First-principles data

SiSe$_{2}$ (space group P$\bar{3}$m1, trigonal) by r2SCAN+D3(BJ) → median optical excitation energy 5.488 eV